r2SCAN gives Pd6SiBi2 [Immm] a N(EF) with SOC of 0.34 per eV per atom.